Calculated properties

Formula & Space group & Case & Theory & Remark & Result \\
\hline
shandite (Pb2Ni3S2) & - & r2SCAN structure & r2SCAN + Boltzmann transport with a constant mean free path & not checked against measurements & transverse Lorentz-force magnetoresistance Δρ/ρ (mean over three axes, B × MFP = 100 T nm) 3.1 %; transverse Lorentz-force magnetoresistance Δρ/ρ (mean over three axes, B × MFP = 1000 T nm) 100 %; orbital Δρ/ρ (B ∥ I, three-axis average, Bℓ = 100 T nm) 1.3 %; orbital Δρ/ρ (B ∥ I, three-axis average, Bℓ = 1000 T nm) 22 % \\
the reaction Mo((CH3)3CNH)(NH2)* + H* → Mo(NH2)* + (CH3)3CNH2* on Mo/N-terminated β-Mo2N(001) & - & - & r2SCAN+rVV10//rev-vdW-DF2 & the same calculation in rev-vdW-DF2 missed its lab check; the program warned about an electronic state; only an estimate, as no saddle converged & activation energy relative to the separately adsorbed reactants 1.77 eV \\
gas-phase DEA reaction HCS + e⁻ → CH + S⁻ & - & - & ωB97M-V//ωB97X-D3(BJ) & not checked against measurements & thermodynamic energy threshold E_thr at 0 K 3.91 eV \\
wurtzite GaN & P63mc & Na on Ga's site, in its lowest form at each charge & HSE & not checked against measurements & min eig(Pij), elastic dipole tensor, q = -1, EF − E_VBM = 0 (positive for expansion) 8.7 eV; intermediate principal double-force moment of the defect (elastic dipole, positive = expansive), charge -1, Fermi level at the top of the valence band 11.1 eV; largest principal value of the elastic dipole tensor in charge state -1 with the Fermi level at the VBM (positive for lattice expansion) 11.7 eV \\
MoCl5 adsorbed on W(110)-(2×1)-O with 0.5 ML O in threefold hollows & - & coverage 0.88 per nm², reacted: split into MoCl4 (on O and W) and Cl (on W), 1 Mo-Cl bond opened & rev-vdW-DF2 & not checked against measurements; other products may be lower & E_ads for reactive adsorption from the gas phase (negative if exothermic) -3.25 eV \\
the gas-phase ion-pair formation e⁻ + SnH2(NH2) → SnH(NH2)⁺ + H⁻ + e⁻ & - & - & r2SCAN-D4//ωB97X-D3(BJ) & not checked against measurements & thermodynamic energy threshold E_thr at 0 K 9.31 eV \\
bare platinum (110) facet & - & 0.87 nm² cell & RPBE//r2SCAN+rVV10 & its electronic state is in doubt; r2SCAN+rVV10's magnetism here may be an artefact & electron work function 5.12 eV \\
GaN (10-10) (clean, 1 In in nearest like top-layer site not bonded to reaction site) & - & reaction Ga(CH3)3(g) → Ga(CH3)2* + CH3* (dissociative adsorption; Ga(CH3)2 goes to the N atom and CH3 to the Ga atom) at two bonded surface atoms (bare Ga and bare N), 1.32 nm² cell & ωB97M-V//r2SCAN+rVV10 & not checked against measurements & precursor-state adsorption energy before reaction (negative = bound) -1.79 eV; energy change on going from the separated reactants to the product -2.63 eV \\
methylated a-SiO2 slab modeling SiOCH, bearing 2.8 Si-CH3 groups and 1.4 OH groups per nm² & - & reaction CHO2* + H2 → HCOOH + H* at a full inhibitor layer of HCOOH (bound by HCOOH + OH* → CHO2* + H2O; 1.4 per nm²), 1.45 nm² cell, gas at 10 Pa & transition-state theory on r2SCAN+rVV10 & this method missed its lab check on layers' densities and losses; one patch of a glass that a learned potential made; the loss may only thin the layer; the slab may have a lower form & log10 of the net rate per site in s⁻¹ at 150 °C, for this reaction in the absence of competing ones -19.5; log10 of the net rate per site in s⁻¹ at 250 °C, for this reaction in the absence of competing ones -15.4; log10 of the net rate per site in s⁻¹ at 350 °C, for this reaction in the absence of competing ones -12.6; log10 of the net rate per site in s⁻¹ at 450 °C, for this reaction in the absence of competing ones -10.6 \\
monoclinic ZrO2 & P21/c & In migration by the interstitial mechanism, path: the lowest for long-range travel within one plane, charge +1 & GGA-PBEsol & a rival form or path lies close; not checked against measurements & activation volume for migration (positive when the barrier increases with pressure) 4.7 Å³; biaxial strain sensitivity of the activation energy for migration, (001) plane, tension positive 39 meV/%; dE_m/dε (uniaxial stress ∥ [100], tensile ε > 0) 47 meV/% \\
IGZO (InGaZnO4) & #10 & hydrogen interstitial defect neighboring a fluorine interstitial defect, Ga and Zn ordered in rows, charge 0 & r²SCAN & such values missed their lab check & initial-state O 1s ΔBE referenced to the defect-free host (1 atom, distance to defect center 3.0 Å, algebraic maximum over 3 nonequivalent sites at that distance) 0.08 eV; initial-state ΔBE(O 1s) vs. defect-free crystal (single atom at r = 3.3 Å from defect center) -0.02 eV; initial-state ΔBE(O 1s) vs. defect-free crystal (single atom at r = 3.4 Å from defect center) 0.05 eV; initial-state ΔBE(O 1s) vs. defect-free crystal (single atom at r = 5.1 Å from defect center) -0.45 eV; initial-state ΔBE(O 1s) vs. defect-free crystal (single atom at r = 5.3 Å from defect center) -0.38 eV \\
polar Pca2₁ phase of ZrO2 with 3.12 cat.% Ga and 3.12 cat.% Nb & - & stress-free, one quasi-random Zr30GaNbO64 cell & HSE & not checked against measurements & average high-frequency dielectric constant ε∞ 4.70 \\
the reactant complex of the gas-phase ligand exchange Pt(CH3)2(CO)2 + AlCl3 → Pt(CH3)Cl(CO)2 + Al(CH3)Cl2 & - & singlet & ωB97M-V//ωB97X-D3(BJ) & not checked against measurements & H(298 K) − ΣH(free reactants, 298 K) -74.1 kJ mol⁻¹ \\
interstitial hydrogen in amorphous indium zinc oxide (In:Zn = 1:1) & - & - & DD-PBE0 & a learned potential made the glass; not checked against measurements; some of its traps are shallow in r2SCAN, and may ionise in a larger cell & standard deviation over samples of the +1/-1 transition level, between each charge's most stable site 0.23 eV \\
TiBr3(ads) → TiBr2(ads) + Br(ads) on TiSi(210) (Si termination, b < c < a setting) & - & - & rev-vdW-DF2 & this method missed its lab check & forward activation barrier from the adsorbed reactant 0.48 eV \\
single C dopant replacing a host atom 3.0 Å under the Ru(10-10) surface & - & C relaxes off the site & rev-vdW-DF2 & this method missed its lab check on pure metals & energy cost of replacing one ruthenium atom by carbon, relative to gaseous CH4 less 2 H2 and to solid ruthenium 4.43 eV; seg. energy (ref. like site at depth 4.6 Å, negative favors this site) -0.13 eV \\
SiH4 on Si-terminated Mo5Si3(110) & - & - & rev-vdW-DF2 & some starts fell apart, so it may be short-lived & change in zero-point energy upon adsorption 0.03 eV; net Bader charge of the adsorbate -0.31 e; ΔΦ (after minus before adsorption) at one adsorbate per 1.01 nm² -0.18 eV; highest harmonic vibrational frequency of the adsorbate 2122 cm^-1 \\
ordered Hf0.5Zr0.5O2 & #7 & germanium incorporated on the hafnium sublattice, polar orthorhombic phase, Hf and Zr in alternate (001) planes, charge +1, spin 1/2, about C1 symmetry, nucleus: Hf with 7 O at 2.01 to 2.60 Å, 2.6 Å from the atom with the most spin & DD-PBE0 on HSE06 geometries & the isotropic part lacks core polarization & isotropic hyperfine coupling constant of ¹⁷⁷Hf -6.91 MHz; axial part (A∥ − A_iso)/2 of the ¹⁷⁷Hf hyperfine tensor 0.32 MHz \\
amorphous Al2O3 with 7.2 OH per nm² & - & reaction Mo(CO)6 → Mo(CO)5* + CO at a full inhibitor layer of HCOOH (bound by HCOOH + OH* → CHO2* + H2O; 4.5 per nm²), less one molecule per cell,, 1.11 nm² cell, gas at 10 Pa & transition-state theory on optB88-vdW//r2SCAN+rVV10 & not checked against measurements; one patch of a glass that a learned potential made; the slab has a lower form; with estimated vibrations & common logarithm of the forward reaction rate coefficient (per second, from the adsorbed state) at 250 °C -1.1 \\
a-InGaO (In:Ga = 3:1) & - & O atom (bonded to 3 In and 1 Ga; 3.17 Å from the defect) at an O vacancy holding one H (charge -1; as H on metal; the missing O was bonded to 4 In; nearest metals Ga at 1.6 Å, In at 2.2 Å, In at 2.3 Å, In at 2.6 Å and In at 3.7 Å) & HSE06 on r2SCAN geometries & such values missed their lab check; a learned potential made the glass; it may ionize in a larger cell; metals trap two of the electrons, and in HSE06 such forms are almost never as stable as charge +1 & ¹⁷O QCC (C_Q) -2.03 MHz \\
ferroelectric orthorhombic hafnium oxide & - & W_i diffusion, path: the lowest for long-range travel along one line, charge +2 & r²SCAN & not checked against measurements & migration barrier Em 2.83 eV; activation volume for migration (positive when the barrier increases with pressure) -2.5 Å³; biaxial strain sensitivity of the activation energy for migration, (001) plane, tension positive 187 meV/%; dE_m/dε (uniaxial stress ∥ [100], tensile ε > 0) 10 meV/% \\
bimolecular gas-phase addition step CH3OH + MoO2Br2 → MoO(CH3O)(OH)Br2 & - & - & PBE0-D3(BJ)//ωB97X-D3(BJ) & not checked against measurements & heat of reaction ΔH at 298 K -32.8 kJ mol⁻¹ \\
calcium-doped wurtzite Zn0.67Mg0.33O (8.33% of cation sites) & - & stress-free, one quasi-random Zn28Mg16Ca4O48 cell & GGA-PBEsol & not checked against measurements & electromechanical coupling factor kt² 15.7 % \\
Rh & Fm-3m & free-standing 0.76 nm thick (100) film, 4 atomic layers, with 6.9 H atoms/nm² adsorbed in an ordered layer on the top face, 300 K, current along [011] & RPBE on rescaled r2SCAN geometries & not checked against measurements; functionals differ widely on its moments & ballistic conductance per unit width 17.9 G₀/nm; ballistic Landauer conductance per cross-sectional area G/A 1.80 ×10¹⁵ S/m²; ballistic conductance per unit area normalised by its bulk value 0.795; σ/σ_bulk (same constant τ) 0.472; ballistic conductance relative to the clean film along the same crystal direction 0.894 \\
Ti_Te defect in a free-standing 2H-MoTe2 monolayer & - & - & r2SCAN+rVV10+SOC & such values missed their lab check & trap level Et − Ev (+1/0) -0.17 eV; donor ionization energy (+1/0) 1.20 eV; defect level ε(+1/0) with respect to the vacuum level -5.11 eV \\
Ir(111), with a quarter layer of O in fcc hollows (2×2) & - & F atom (bonded to Ir of the surface; one of 2 alike) of reacted XeF2 (split into Xe (on Ir) and 2 × F (on Ir)), coverage 0.98 per nm² & r2SCAN on r2SCAN+rVV10 geometries & other products may be lower & ground-state Bader charge of F -0.57 e; Bader atomic charge q(F) in the core-hole final state, hole charge counted 0.01 e; adsorbate's uptake of Bader electrons in response to core ionisation (overstates the charge transfer) 0.45 \\
adsorbate-free wurtzite ZnO(10-10) & - & reaction ZnCl2(CO)* + 2 H* (on O) → Zn vacancy holding 2 H + ZnCl2(CO)(g) at a top Zn atom (originally bonded to 3 O), 1.34 nm² cell & r2SCAN+rVV10 & not checked against measurements; a state may be metastable & desorption energy of the volatile etch product 3.17 eV \\
silicon (Si) & - & fluorine interstitial defect neighboring substitutional platinum, charge 0, spin 1/2, about Cs symmetry, nucleus: Pt with 4 Si at 2.25 to 2.35 Å, part of the defect and with the most spin & DD-PBE0 on HSE06 geometries & sensitive to the k-mesh & site spin magnetisation (Voronoi-cell integration) 0.187 electrons \\
the gas-phase dissociative ionization e⁻ + SnH3(NCO) → SnH2(NCO) + H⁺ + 2 e⁻ & - & - & CCSD(T)//ωB97X-D3(BJ) & not checked against measurements & thermodynamic energy threshold E_thr at 0 K 16.79 eV \\
2H-WS2 (P63/mmc) with 12.5% of the W atoms replaced by V (2.3×10²¹ cm⁻³) & - & bulk layered crystal, periodic array of neutral dopants, at the undoped r2SCAN+rVV10 lattice, no spin-orbit coupling & r2SCAN on r2SCAN+rVV10 geometries & not checked against measurements & mean energy of the minority-spin V d level in the conduction band (above the valence band edge) 1.85 eV; bottom of the minority-spin V d level in the conduction band (above the valence band edge) 1.09 eV; top of the minority-spin V d level in the conduction band (above the valence band edge) 2.68 eV; degree of filling of the minority-spin vanadium d impurity level lying in the conduction band 0.0 %; share on V of the minority-spin V d level in the conduction band 43 % \\
wurtzite Al0.67Sc0.33N alloyed with Hf at 4.17% of the metal sites and C at 4.17% of the non-metal sites & - & stress-free, one quasi-random Al30Sc16Hf2C2N46 cell, single domain & HSE & not checked against measurements & elastic stiffness constant C11 308 GPa; elastic stiffness constant C12 155 GPa; elastic stiffness constant C13 133 GPa; elastic stiffness constant C33 190 GPa; elastic stiffness constant C44 110 GPa \\
Mo(CH3)Cl* → Mo(CH3)* + Cl* on Mo(110) & - & - & rev-vdW-DF2 & an earlier saddle may be higher & Mo-Cl separation at the saddle point for the dissociating bond 3.36 angstrom; ν‡ (magnitude of the imaginary frequency, fixed slab) 16 cm^-1; Bader charge on the adsorbate in the transition state (net) -0.80 e; zero-point energy contribution to the forward activation barrier -0.02 eV \\